Calculated properties

| formula | system | functional | remark | result |
|---|---|---|---|---|
| Cl atom adsorbed on Rh(211) at a Cl precoverage of 5.6 nm⁻² | 1.07 nm² cell | optB88-vdW//rev-vdW-DF2 | the same calculation in rev-vdW-DF2 missed its lab check on clean surfaces | chemisorption or physisorption energy (negative if bound) -2.85 eV; coverage-induced change in adsorption energy from the clean surface (positive if weaker) 0.99 eV |
| BF3 on α-cristobalite SiO2(101) with 4.9 F/nm² | coverage 0.61 per nm², intact | HSE06-D3//r2SCAN+rVV10 | not checked against measurements | E_slab+ads − E_slab − E_ads,free -0.21 eV |
| SiCl4 adsorbed on Ni-terminated δ-Ni2Si(100) (axes b < a < c) precovered with 3.8 SiCl per nm² | 1.05 nm² cell | rev-vdW-DF2 | this method missed its lab check on clean surfaces | chemisorption or physisorption energy (negative if bound) -1.00 eV; coverage-induced change in adsorption energy from the clean surface (positive if weaker) -0.05 eV |
| CH3COOH on the clean Nb(110) surface | coverage 0.81 per nm², intact | r2SCAN+rVV10 in VASP | this method missed its lab check; at best metastable, as a reacted form is lower in r2SCAN+rVV10 | E_slab+ads − E_slab − E_ads,free -2.55 eV |
| dicobalt hexacarbonyl tert-butylacetylene adsorbed on bare GaAs(110) | coverage 0.74 per nm², intact | r2SCAN+rVV10 | this method missed its lab check | E_slab+ads − E_slab − E_ads,free -0.82 eV |
| AlCl adsorbed on Al/Rh-terminated RhAl(110) precovered with 4.9 AlCl per nm² | 1.01 nm² cell | rev-vdW-DF2 | this method missed its lab check on clean surfaces | chemisorption or physisorption energy (negative if bound) -2.90 eV; coverage-induced change in adsorption energy from the clean surface (positive if weaker) 0.13 eV |
| MeOH adsorbed on hydroxylated MgO(111), with 13.1 bridging OH per nm² | coverage 1.09 per nm², intact | ωB97M-V//r2SCAN+rVV10 | not checked against measurements | E_slab+ads − E_slab − E_ads,free -0.53 eV |
| Si2Cl6 adsorbed on the silicon-terminated (112) face of tetragonal MoSi2 already covered with 4.8 bromine atoms per square nanometer | 1.24 nm² cell | RPBE//rev-vdW-DF2 | the same calculation in rev-vdW-DF2 missed its lab check on clean surfaces | chemisorption or physisorption energy (negative if bound) 0.22 eV; coverage-induced change in adsorption energy from the clean surface (positive if weaker) -0.16 eV |
| adsorbed HCHO on Al-terminated NiAl(100) | - | optB88-vdW//rev-vdW-DF2 | the same calculation in rev-vdW-DF2 missed its lab check | chemisorption or physisorption energy (negative if bound) -2.82 eV; energy of formation from CH4(g), H2O(g) and H2(g) -0.55 eV |
| N2O adsorbed on amorphous HfO2 with 6.7 F per nm² | coverage 0.84 per nm², intact | rev-vdW-DF2//r2SCAN+rVV10 | not checked against measurements; one small patch, and a learned potential made the glass; the surface is metastable, as it has a lower form | E_slab+ads − E_slab − E_ads,free -0.43 eV |
| atomic I adsorbed on Si-terminated IrSi(011) (axes b < a < c) precovered with 5.1 F per nm² | 1.57 nm² cell | r2SCAN+rVV10//rev-vdW-DF2 | the same calculation in rev-vdW-DF2 missed its lab check on clean surfaces | chemisorption or physisorption energy (negative if bound) -2.57 eV; coverage-induced change in adsorption energy from the clean surface (positive if weaker) 0.10 eV |
| GaMe3 adsorbed on chlorinated α-Al2O3(0001), with 5.1 terminal Cl and 5.1 bridging OH per nm² | coverage 0.73 per nm², intact | r2SCAN+rVV10 | not checked against measurements | E_slab+ads − E_slab − E_ads,free -0.46 eV |
| WF6 on the GaN(10-10) surface, terminated by F on the outermost Ga and H on the outermost N, one per atom | coverage 1.01 per nm², intact | rev-vdW-DF2//r2SCAN+rVV10 | not checked against measurements | E_slab+ads − E_slab − E_ads,free -0.34 eV |
| SiH2I2/Si-terminated NbSi2(10-12) with an F precoverage of 16.3 nm⁻² | 1.53 nm² cell | rev-vdW-DF2 | this method missed its lab check on clean surfaces; the surface itself rearranges; it may split as it lands; the layer has a lower arrangement that the search missed; may include a further rebuilding of the surface | chemisorption or physisorption energy (negative if bound) -0.40 eV |
| hexafluorobutadiene adsorbed on hydroxylated β-Ga2O3(010), with 5.8 terminal OH and 5.8 bridging OH per nm² | coverage 0.73 per nm², intact | RPBE-D3//r2SCAN+rVV10 | not checked against measurements | E_slab+ads − E_slab − E_ads,free -0.42 eV |
| Mo((CH3)3CN)2(N(CH3)2)2 adsorbed on Mo(321) precovered with 5.4 Si per nm² | 1.67 nm² cell | optB88-vdW//rev-vdW-DF2 | the same calculation in rev-vdW-DF2 missed its lab check on clean surfaces | chemisorption or physisorption energy (negative if bound) -2.93 eV |
| atomic Cl adsorbate on Si-terminated TaSi2(10-12) with a preadsorbed Cl density of 9.2 per nm² | 1.53 nm² cell | r2SCAN+rVV10//rev-vdW-DF2 | the same calculation in rev-vdW-DF2 missed its lab check on clean surfaces; the surface itself rearranges; the layer rearranges into a higher form than its reference, and a lower one may exist; an adsorbed state may be short-lived; the layer has a lower arrangement that the search missed; may include a further rebuilding of the surface; the layer is metastable | chemisorption or physisorption energy (negative if bound) -2.35 eV; coverage-induced change in adsorption energy from the clean surface (positive if weaker) 1.38 eV |
| N2H4 adsorbed on Ru(0001) precovered with 2,3-dimethylbutadiene at 1.3 molecules per nm² | 1.59 nm² cell, dmbd: 2,3-dimethylbutadiene | optB88-vdW//rev-vdW-DF2 | the same calculation in rev-vdW-DF2 missed its lab check on clean surfaces | chemisorption or physisorption energy (negative if bound) -1.42 eV |
| CH4/anatase-TiO2(001), clean surface | coverage 0.78 per nm², intact | RPBE-D3//r2SCAN+rVV10 | the real surface's reconstruction is left out; the surface is metastable, as it has a lower form | E_slab+ads − E_slab − E_ads,free -0.23 eV |
| CoH(PF3)4/CoSi2(111) (Si-terminated, Si precoverage 16.1 nm⁻²) | 1.49 nm² cell | optB88-vdW//rev-vdW-DF2 | the same calculation in rev-vdW-DF2 missed its lab check on clean surfaces | chemisorption or physisorption energy (negative if bound) -0.71 eV; coverage-induced change in adsorption energy from the clean surface (positive if weaker) 0.03 eV |
| NH2 adsorbate on the (110) face of fluorinated rutile GeO2, 5.6 terminal F/nm² and 5.6 bridging F/nm² | coverage 0.93 per nm², intact | rev-vdW-DF2//r2SCAN+rVV10 | not checked against measurements; depends on the slab's thickness | E_slab+ads − E_slab − E_ads,free -0.26 eV |
| WCl6 adsorbed at 3.2 N(CH3)2 nm⁻² precoverage on the Si-terminated tetragonal WSi2(112) surface | 1.24 nm² cell | RPBE//rev-vdW-DF2 | the same calculation in rev-vdW-DF2 missed its lab check on clean surfaces; it may split as it lands | chemisorption or physisorption energy (negative if bound) -0.16 eV |
| CH3CHO on Ni(111) | - | r2SCAN+rVV10//rev-vdW-DF2 | the same calculation in rev-vdW-DF2 missed its lab check | chemisorption or physisorption energy (negative if bound) -1.16 eV; energy of formation from CH4(g), H2O(g) and H2(g) 1.71 eV |
| MoCl5 on the bare titanium (0001) surface | coverage 0.84 per nm², intact | r2SCAN+rVV10 | this method missed its lab check; the slab's magnetism is unchecked; the slab's magnetism is probably much exaggerated; at best metastable, as a reacted form is lower in r2SCAN+rVV10 | E_slab+ads − E_slab − E_ads,free -8.86 eV |